Simulation summary

| Formula | Symmetry | Functional | Result |
|---|---|---|---|
| orthorhombic Nb1 P2 S8 | Cmce, #64 | r²SCAN+rVV10 | in-plane conduction-band effective mass 2.8 m₀; DOS effective mass md* of the conduction band 2.7 m₀; effective density of states at the conduction band edge at 300 K 1.1e+20 per cm³; spacing of the two lowest CBs 0.02 eV; hole mass 19 m₀; effective hole mass in the layer plane 14 m₀ |
| monoclinic C12H10CoN6O6 | P21/c, #14 | r²SCAN+rVV10 | in-plane conduction-band effective mass 2.2 m₀; DOS effective mass md* of the conduction band 3.4 m₀; effective density of states at the conduction band edge at 300 K 1.6e+20 per cm³; energy offset of the next same-spin conduction band 0.00 eV; opposite-spin CB edge relative to the overall CB minimum 0.40 eV; hole DOS mass mdh 18 m₀ |
| BiMo2O7(O3) | P21/m | r²SCAN+rVV10 | in-plane conduction-band effective mass 15 m₀; DOS effective mass md* of the conduction band 11 m₀; effective density of states at the conduction band edge at 300 K 8.7e+20 per cm³; energy offset of the next same-spin conduction band 0.00 eV; opposite-spin CB edge relative to the overall CB minimum 0.43 eV; hole mass 22 m₀ |
| monoclinic Br4 Cr1 Na1 | C2/m, #12 | r²SCAN+U+rVV10 | in-plane conduction-band effective mass 1.6 m₀; DOS effective mass md* of the conduction band 4.0 m₀; effective density of states at the conduction band edge at 300 K 2e+20 per cm³; energy offset of the next same-spin conduction band 0.38 eV; opposite-spin CB edge relative to the overall CB minimum 1.32 eV; hole mass 1.8 m₀ |
| triclinic barium hexafluoroarsenate | P-1, #2 | r²SCAN+rVV10 | in-plane conduction-band effective mass 0.90 m₀; DOS effective mass md* of the conduction band 0.89 m₀; effective density of states at the conduction band edge at 300 K 2.1e+19 per cm³; spacing of the two lowest CBs 0.77 eV; hole mass 25 m₀; effective hole mass in the layer plane 20 m₀ |
| monoclinic Bi1 Na1 S3 Sn1 | P21/m, #11 | r²SCAN+rVV10 | in-plane conduction-band effective mass 0.43 m₀; DOS effective mass md* of the conduction band 0.88 m₀; effective density of states at the conduction band edge at 300 K 2.1e+19 per cm³; spacing of the two lowest CBs 0.64 eV; hole mass 1.0 m₀; effective hole mass in the layer plane 1.7 m₀ |
| Bi(HF)(BF4)2F | P21/m | r²SCAN+rVV10 | in-plane conduction-band effective mass 2.4 m₀; DOS effective mass md* of the conduction band 6.3 m₀; effective density of states at the conduction band edge at 300 K 4e+20 per cm³; spacing of the two lowest CBs 0.12 eV; hole mass 5.7 m₀; effective hole mass in the layer plane 5.3 m₀ |
| orthorhombic tin monoxide | Pmn21, #31 | r²SCAN+rVV10 | in-plane conduction-band effective mass 0.32 m₀; DOS effective mass md* of the conduction band 0.68 m₀; effective density of states at the conduction band edge at 300 K 1.4e+19 per cm³; spacing of the two lowest CBs 1.33 eV; hole mass 0.81 m₀; effective hole mass in the layer plane 1.3 m₀ |
| monoclinic Br6 Cr1 Gd1 | C2, #5 | r²SCAN+U+rVV10 | in-plane conduction-band effective mass 4.7 m₀; DOS effective mass md* of the conduction band 3.0 m₀; effective density of states at the conduction band edge at 300 K 1.3e+20 per cm³; energy offset of the next same-spin conduction band 0.08 eV; opposite-spin CB edge relative to the overall CB minimum 1.36 eV; hole mass 2.6 m₀ |
| orthorhombic Ga1 O1 S1 Tl1 | Pca21, #29 | r²SCAN+rVV10 | in-plane conduction-band effective mass 0.37 m₀; DOS effective mass md* of the conduction band 1.4 m₀; effective density of states at the conduction band edge at 300 K 4.1e+19 per cm³; spacing of the two lowest CBs 0.67 eV; hole mass 0.89 m₀; effective hole mass in the layer plane 0.60 m₀ |
| I2O5 | P21/c | DFT (r2SCAN) | in-plane conduction-band effective mass 0.84 m₀; DOS effective mass md* of the conduction band 1.7 m₀; effective density of states at the conduction band edge at 300 K 5.4e+19 per cm³; spacing of the two lowest CBs 0.13 eV; hole mass 4.5 m₀; effective hole mass in the layer plane 3.5 m₀ |
| orthorhombic Al1 Au1 Te2 | Ibam, #72 | r²SCAN+rVV10 | in-plane conduction-band effective mass 0.22 m₀; DOS effective mass md* of the conduction band 0.25 m₀; effective density of states at the conduction band edge at 300 K 3.1e+18 per cm³; spacing of the two lowest CBs 1.11 eV; hole mass 0.38 m₀; effective hole mass in the layer plane 0.35 m₀ |
| monoclinic Br1 I1 Pt1 Te1 | P21/m, #11 | r²SCAN+rVV10 | in-plane conduction-band effective mass 0.32 m₀; DOS effective mass md* of the conduction band 0.75 m₀; effective density of states at the conduction band edge at 300 K 1.6e+19 per cm³; spacing of the two lowest CBs 0.00 eV; hole mass 0.52 m₀; effective hole mass in the layer plane 0.54 m₀ |
| PdS2 | P21/c | r²SCAN+rVV10 | in-plane conduction-band effective mass 0.46 m₀; DOS effective mass md* of the conduction band 2.0 m₀; effective density of states at the conduction band edge at 300 K 7e+19 per cm³; spacing of the two lowest CBs 0.00 eV; hole mass 1.2 m₀; effective hole mass in the layer plane 2.2 m₀ |
| C7H9CuMo3N5O10 | P21/m | r²SCAN+rVV10 | in-plane conduction-band effective mass 8.4 m₀; DOS effective mass md* of the conduction band 7.5 m₀; effective density of states at the conduction band edge at 300 K 5.2e+20 per cm³; energy offset of the next same-spin conduction band 0.70 eV; hole mass 5.6 m₀; effective hole mass in the layer plane 3.7 m₀ |
| UTe2Cl2 | C2/m | r²SCAN+rVV10 | in-plane conduction-band effective mass 0.22 m₀; DOS effective mass md* of the conduction band 1.6 m₀; effective density of states at the conduction band edge at 300 K 4.9e+19 per cm³; energy offset of the next same-spin conduction band 0.19 eV; hole mass 1.3 m₀; effective hole mass in the layer plane 1.8 m₀ |
| monoclinic As1 Mg1 S3 | C2/m, #12 | r²SCAN+rVV10 | in-plane conduction-band effective mass 0.46 m₀; DOS effective mass md* of the conduction band 1.9 m₀; effective density of states at the conduction band edge at 300 K 6.6e+19 per cm³; spacing of the two lowest CBs 0.10 eV; hole mass 1.7 m₀; effective hole mass in the layer plane 1.4 m₀ |
| orthorhombic Br2 O3 Te1 Zn2 | Pccn, #56 | r²SCAN+rVV10 | in-plane conduction-band effective mass 6.4 m₀; DOS effective mass md* of the conduction band 8.2 m₀; effective density of states at the conduction band edge at 300 K 5.9e+20 per cm³; spacing of the two lowest CBs 0.00 eV; hole mass 7.3 m₀; effective hole mass in the layer plane 12 m₀ |
| C24H16Cu4N30 | P-1 | r²SCAN+rVV10 | in-plane conduction-band effective mass 25 m₀; DOS effective mass md* of the conduction band 9.7 m₀; effective density of states at the conduction band edge at 300 K 7.5e+20 per cm³; energy offset of the next same-spin conduction band 0.00 eV; opposite-spin CB edge relative to the overall CB minimum 0.26 eV; hole mass 32 m₀ |
| orthorhombic Cl2 O3 Te1 Zn2 | Pccn, #56 | r²SCAN+rVV10 | in-plane conduction-band effective mass 7.8 m₀; DOS effective mass md* of the conduction band 6.9 m₀; effective density of states at the conduction band edge at 300 K 4.6e+20 per cm³; spacing of the two lowest CBs 0.00 eV; hole mass 2.5 m₀; effective hole mass in the layer plane 2.0 m₀ |
| monoclinic zirconium triselenide | P21/m, #11 | r²SCAN+rVV10 | in-plane conduction-band effective mass 0.28 m₀; DOS effective mass md* of the conduction band 1.5 m₀; effective density of states at the conduction band edge at 300 K 4.7e+19 per cm³; spacing of the two lowest CBs 0.18 eV; hole mass 0.62 m₀; effective hole mass in the layer plane 0.45 m₀ |
| monoclinic Br1 I2 Ir1 | C2/m, #12 | r²SCAN+rVV10 | in-plane conduction-band effective mass 1.1 m₀; DOS effective mass md* of the conduction band 1.6 m₀; effective density of states at the conduction band edge at 300 K 5.2e+19 per cm³; spacing of the two lowest CBs 0.26 eV; hole mass 2.2 m₀; effective hole mass in the layer plane 1.9 m₀ |
| Sb2S6O21 | P-1 | r²SCAN+rVV10 | in-plane conduction-band effective mass 2.9 m₀; DOS effective mass md* of the conduction band 5.2 m₀; effective density of states at the conduction band edge at 300 K 2.9e+20 per cm³; spacing of the two lowest CBs 0.00 eV; hole mass 4.1 m₀; effective hole mass in the layer plane 4.0 m₀ |
| triclinic Ho1 P1 S2 Se2 | P-1, #2 | r²SCAN+rVV10 | in-plane conduction-band effective mass 0.76 m₀; DOS effective mass md* of the conduction band 1.5 m₀; effective density of states at the conduction band edge at 300 K 4.6e+19 per cm³; spacing of the two lowest CBs 0.36 eV; hole mass 1.6 m₀; effective hole mass in the layer plane 1.6 m₀ |
| PaNCl | Pmmn | r²SCAN+rVV10 | in-plane conduction-band effective mass 2.5 m₀; DOS effective mass md* of the conduction band 4.3 m₀; effective density of states at the conduction band edge at 300 K 2.3e+20 per cm³; energy offset of the next same-spin conduction band 0.00 eV; opposite-spin CB edge relative to the overall CB minimum 0.46 eV; hole mass 4.6 m₀ |
| monoclinic Rh1 Sb1 Se4 | C2/m, #12 | r²SCAN+rVV10 | in-plane conduction-band effective mass 1.7 m₀; DOS effective mass md* of the conduction band 3.3 m₀; effective density of states at the conduction band edge at 300 K 1.5e+20 per cm³; spacing of the two lowest CBs 1.06 eV; hole mass 0.47 m₀; effective hole mass in the layer plane 1.6 m₀ |
| monoclinic Cl2 S2 Sn3 | C2/m, #12 | r²SCAN+rVV10 | in-plane conduction-band effective mass 0.29 m₀; DOS effective mass md* of the conduction band 0.29 m₀; effective density of states at the conduction band edge at 300 K 4e+18 per cm³; spacing of the two lowest CBs 1.18 eV; hole mass 0.41 m₀; effective hole mass in the layer plane 0.31 m₀ |
| Tl2IF5 | P-1 | r²SCAN+rVV10 | in-plane conduction-band effective mass 0.70 m₀; DOS effective mass md* of the conduction band 0.99 m₀; effective density of states at the conduction band edge at 300 K 2.5e+19 per cm³; spacing of the two lowest CBs 1.25 eV; hole mass 1.1 m₀; effective hole mass in the layer plane 0.94 m₀ |
| PoCl3F | C2/m | r²SCAN+rVV10 | in-plane conduction-band effective mass 0.87 m₀; DOS effective mass md* of the conduction band 1.9 m₀; effective density of states at the conduction band edge at 300 K 6.3e+19 per cm³; spacing of the two lowest CBs 0.85 eV; hole mass 4.2 m₀; effective hole mass in the layer plane 2.8 m₀ |
| triclinic As1 F10 H1 Pb2 | P-1, #2 | r²SCAN+rVV10 | in-plane conduction-band effective mass 1.9 m₀; DOS effective mass md* of the conduction band 3.8 m₀; effective density of states at the conduction band edge at 300 K 1.8e+20 per cm³; spacing of the two lowest CBs 1.36 eV; hole mass 3.2 m₀; effective hole mass in the layer plane 2.8 m₀ |
| triclinic Cl5 Hg1 Np1 | P-1, #2 | r²SCAN+rVV10 | in-plane conduction-band effective mass 13 m₀; DOS effective mass md* of the conduction band 5.8 m₀; effective density of states at the conduction band edge at 300 K 3.5e+20 per cm³; energy offset of the next same-spin conduction band 0.03 eV; opposite-spin CB edge relative to the overall CB minimum 0.59 eV; hole mass 31 m₀ |
| monoclinic Br6 Gd1 Rh1 | C2, #5 | r²SCAN+rVV10 | in-plane conduction-band effective mass 3.4 m₀; DOS effective mass md* of the conduction band 3.3 m₀; effective density of states at the conduction band edge at 300 K 1.5e+20 per cm³; energy offset of the next same-spin conduction band 0.14 eV; opposite-spin CB edge relative to the overall CB minimum 0.02 eV; hole mass 2.4 m₀ |